Calculated properties

* monoclinic AsSeCl in C2/m: rVV10 incompressibility 28 GPa
* trigonal Zr4TiMoN6 in P3m1: PBEsol incompressibility 284 GPa
* Si3CO8 in C2: PBEsol incompressibility 58 GPa
* Sc4InAl3N8 in R3m: PBEsol incompressibility 222 GPa